{"formula": "β-Nb2N", "case": "dilute Ga dopant", "xc": "DFT-r2SCAN", "heat of solution of Ga on Nb's site [eV]": 1.82, "heat of solution of Ga on Nb's site at saturation [eV]": 2.27, "change of volume by one atom of Ga on Nb's site [Å³]": -0.2, "binding energy of Ga on Nb's site with a vacancy [eV]": 1.07}